| Formula | Space group | System | Theory | Remark | Result | experiment |
|---|---|---|---|---|---|---|
| ZrCrSi4C6 | Pmm2 | -2% uniaxial strain along [001] | PBEsol+DMFT | - | largest lasting moment of a d shell in the paramagnet 0.832 μB; largest instantaneous moment of a d shell 2.052 μB; mass enhancement of the quasiparticles 1.775 | - |
| TiMn2S6 | P-3m1 | - | rev-vdW-DF2 | - | density of states within about 0.2 eV of the Fermi level 0.375 states/eV per atom; spin polarisation near the Fermi level -27.50 %; largest spin moment on one atom 2.781 μB; magnetocrystalline anisotropy (positive for an easy axis) -0.025 meV/atom; magnetocrystalline anisotropy per volume (positive for an easy axis) -0.224 MJ/m³; orbital moment of the most magnetic element 0.001 μB | - |
| TaZnGa2 | P4/mmm | on the lattice of TaZnAl2 | r2SCAN meta-GGA | - | mean distance to the nearest neighbour 2.770 Å; mean distance from the Ga site to its 12 nearest neighbours 2.783 Å | - |
| WV2SnS8 | P2/m | - | optB86b-vdW | - | density of states within about 0.4 eV of the Fermi level 0.659 states/eV per atom; spin polarisation near the Fermi level 32.68 %; largest spin moment on one atom 1.127 μB | - |
| Ac2HfN2O2 | I4/mmm | - | r2SCAN meta-GGA | - | median energy of the optical transitions 7.009 eV | - |
| AgAlTe2 | Pna2_1 | - | r2SCAN meta-GGA | - | mean electron effective mass 0.14 m_e | - |
| TiNbSe2Te2 | P3m1 | - | r2SCAN+rVV10 | - | density 6.226 g/cm³; mean distance to the nearest neighbour 2.643 Å; lattice constant a 3.620 Å; lattice constant c 13.02 Å; mean distance from the Ti site to its 6 nearest neighbours 2.652 Å | - |
| ScNi2Ga | Cmcm | - | DFT (PBEsol) | - | lowest optical phonon at the zone centre (negative if imaginary) 80.38 cm⁻¹ | - |
| bismuthinite (Bi2S3) | - | - | HSE06+D3(BJ) | - | theoretical smallest direct gap 2.062 eV | Bi2S3 (Pnma): smallest direct gap = 1.7 eV (electrodeposited film) |
| MgHg2F6 | P-31m | - | DFT (PBEsol) | - | lowest optical phonon at the zone centre (negative if imaginary) -28.61 cm⁻¹; mean electronic relative permittivity 3.082; long-wavelength refractive index (mean over directions) 1.756 | - |
| SnSiO4 | Cc | - | rigid-ion Morse (force field) | doubtful: it relaxed to a cell whose proportions differ from the given one's by over 8% | volume 16.5 Å³/atom | - |
| PdNi | Cmcm | spins ferromagnetic | DFT (PBEsol) | - | net magnetic moment 0.52 μB/atom | - |